Calculated properties

Crystal	Case	Functional	Remark	Result
polar orthorhombic (Pca21) HfO2 with Lu on 6.25% of the cation sites and compensating vacancies on 1.56% of the O sites	(111) film at +2% biaxial strain, one quasi-random Hf30Lu2O63 cell, uniform polarization reversal through the tetragonal structure	r2SCAN+rVV10	not checked against measurements	ΔEsw (switching barrier) 51.6 meV per formula unit; relative energy of the reversed state (initial state = 0, dopants not redistributed) 9.5 meV per formula unit; switched charge density along c divided by two (Ps) 44.5 μC/cm²; out-of-plane spontaneous polarization 25.3 μC/cm²
Pca2₁ ZrO2 with an uncompensated oxygen-vacancy concentration of 3.12% of the O sublattice	(001) film at -2% biaxial strain (Zr32O62 cell), homogeneous polar-to-reversed-polar path via tetragonal symmetry	r2SCAN+rVV10	not checked against measurements	ΔEsw (switching barrier) 44.1 meV per formula unit; relative energy of the reversed state (initial state = 0, dopants not redistributed) 0.1 meV per formula unit; switched charge density along c divided by two (Ps) 61.8 μC/cm²
wurtzite AlN:Mg,Hf (25 cation% Mg, 25 cation% Hf, substituted as whole cation columns along c)	stress-free Al24Mg12Hf12N48 supercell, coherent polarization reversal via the layered hexagonal structure	r2SCAN+rVV10	not checked against measurements	ΔEsw (switching barrier) 51.9 meV per formula unit; relative energy of the reversed state (initial state = 0, dopants not redistributed) -1.5 meV per formula unit; switched charge density along c divided by two (Ps) 92.6 μC/cm²
polar orthorhombic (Pca21) Hf0.5Zr0.5O2 with Ba on 3.12% of the cation sites and compensating vacancies on 1.56% of the O sites	(001) film at -3% biaxial strain, one quasi-random Zr16Hf15BaO63 cell, lowest unconstrained path found for polarization reversal in 32 formula units	r2SCAN+rVV10	not checked against measurements; the path passes a structure below both polar states	ΔEsw (switching barrier) 23.5 meV per formula unit